Within HSE06, LaAgZnAs2 (space group P3m1) is found to have a calculated band gap of 0.76 eV.